{"formula": "BN (boron nitride)", "sg": "#187", "case": "two-dimensional crystal, thickness 1 layer", "xc": "r2SCAN+rVV10", "cleavage energy [J/m2]": 0.36}
{"formula": "MgZn3Ge4Te12", "sg": "#6", "xc": "DFT-PBE", "remark": "doubtful: it includes the strain energy of another functional's geometry", "formation energy [eV/atom]": -0.11}
{"formula": "MoP2", "sg": "C2/m", "case": "(100) surface, 7.4 Å film", "xc": "SevenNet-l3i5 (machine-learned potential)", "surface energy [J/m2]": 1.32}
{"formula": "InGa2As2Sb", "sg": "#8", "case": "neutral antisite In on the Ga sublattice, biaxially strained by -1% in the (001) plane (ordered-cell indices), supercell of 30 atoms", "xc": "DFT (LDA)", "calculated gap between filled and empty levels [eV]": 0.000}